Computed values

BaHgAsF [P4/nmm], (100) surface, 6.7 Å film
functional: PBEsol+D3(BJ)
computed smallest valence-to-conduction band gap at the same k-point: 0.674 eV

K5CoSeO2 [P4/mmm, no. 123], neutral V_O, 36 atoms per supercell
functional: r2SCAN
remark: doubtful: the run may have ended in a false, metastable or unconverged electronic or spin state
computed E$_{gap}$ (HOMO-LUMO): 0.082 eV

ZrSHCl [R3m], freestanding sheet, 1 layer
functional: HSE06+D3
remark: doubtful
conduction band minimum below the vacuum level: 4.2 eV

alpha-V2O5 [Pmmn], Zr substituting for V, 1 in 8
functional: r2SCAN
lattice constant a: 3.543 angstrom
lattice parameter b: 12.20 angstrom
cell parameter along the c axis: 4.112 angstrom
average distance from the dopant site to its 5 nearest neighbors: 2.070 angstrom
volumetric strain based on volume per atom: -0.317 %